When ordered Ba4GeAs0.5P0.5 in I4/mmm is calculated with GGA-PBEsol, the bulk modulus is 27 GPa.
We ran MACE-MPA-0+D3(BJ) (machine-learned potential) on RhClI2 in C2/m and found that its bulk modulus is 17 GPa.
When Zr3AgZn2 in P4/mmm is calculated with MACE-MPA-0 (machine-learned potential), the bulk modulus is 94 GPa.
When ordered Cs0.5Rb0.5AgS in P4mm is calculated with PBEsol+D4, the bulk modulus is 30 GPa.
We ran PET-MAD-S 1.6 (machine-learned potential) on NbRu2Pt in P4/mmm and found that its bulk modulus is 250 GPa.
When AlSc2Zr in P4/mmm is calculated with PET-MAD-S 1.6 (machine-learned potential), the bulk modulus is 71 GPa.
We ran PET-OMat-S (machine-learned potential) on LiAg2NbS4 in P-42m and found that its bulk modulus is 22 GPa.
We ran GGA-PBEsol on AuAlS2 in P6_3/mmc and found that its bulk modulus is 86 GPa.
We ran PET-OMat-S (machine-learned potential) on Au4AgIn in C2/m and found that its bulk modulus is 108 GPa.
We ran MACE-MPA-0 (machine-learned potential) on Y4Ga2O in I4/mmm and found that its bulk modulus is 71 GPa.
We ran LDA+U on calcium perrhenate in P-3m1 (remark: doubtful: it relaxed to a cell whose proportions differ from the given one's by over 8%) and found that its bulk modulus is 45 GPa.
We ran GGA-PBEsol on Rh2IrSb in I4/mmm and found that its bulk modulus is 250 GPa.
We ran PET-OMAD-S (machine-learned potential) on Ga2AlP2As in Cm and found that its bulk modulus is 74 GPa.
When MgSiPAs in I212121 is calculated with GGA-PBEsol, the bulk modulus is 68 GPa.
We ran GGA-PBEsol on Cs4ZnAs2 in R-3m and found that its bulk modulus is 13 GPa.
We ran GGA-PBEsol on AgRh2Si in P4/mmm and found that its bulk modulus is 199 GPa.
When Ag2GeTe2Se in Cmc2_1 is calculated with GGA-PBEsol, the bulk modulus is 50 GPa.
When Ra2Mg4Se3S3 in C2 is calculated with GGA-PBEsol, the bulk modulus is 52 GPa.
We ran PET-OMat-S (machine-learned potential) on Al2B4N3P3 in C222 and found that its bulk modulus is 176 GPa.
We ran PET-OMat-S (machine-learned potential) on TiIr2Cu in I4/mmm and found that its bulk modulus is 222 GPa.
When Sc2TiN in Immm is calculated with GGA-PBEsol, the bulk modulus is 104 GPa.
We ran PET-OMat-S (machine-learned potential) on Sr2AuZn in R3m and found that its bulk modulus is 19 GPa.
We ran PET-OMAD-S+D3(BJ) (machine-learned potential) on LiTiRhPb in F-43m and found that its bulk modulus is 141 GPa.
We ran GGA-PBEsol on Pd2AuIn in P4/mmm and found that its bulk modulus is 167 GPa.
When ZrVP in I4/mmm is calculated with SevenNet-l3i5 (machine-learned potential), the bulk modulus is 181 GPa.
When AgAl2S3I in Cm is calculated with GGA-PBEsol, the bulk modulus is 41 GPa.
When MgCaSe2 in R3m is calculated with GAM, the bulk modulus is 34 GPa.
We ran PET-MAD-S 1.6 (machine-learned potential) on Sr2IrZn in Amm2 and found that its bulk modulus is 33 GPa.
We ran SG4 on Pd2P in Fm-3m and found that its bulk modulus is 186 GPa.
We ran PET-OMAD-S+D3(BJ) (machine-learned potential) on LaYSe4 in C2/m and found that its bulk modulus is 58 GPa.
When ordered CdS0.25Se0.5Te0.25 in P-4m2 is calculated with PBEsol+D3(BJ)-ATM, the bulk modulus is 56 GPa.
We ran PET-MAD-S 1.6 (machine-learned potential) on Cs2GeCl4Br2 in I4/mmm and found that its bulk modulus is 12 GPa.